DFT results

Crystal  Space group  Case  Theory  Remark  Formation energy E_f [eV]
MgO2Pt  R-3m  neutral platinum on the magnesium site, 28-atom cell, from the pure elements  PBEsol  doubtful: it includes the strain energy of another functional's geometry  3.01
Si2GeSn  P-4m2  neutral Sn-on-Si antisite, under +2.4% of biaxial strain in the (001) plane, 32-atom cell, from the pure elements  PBE  -  0.07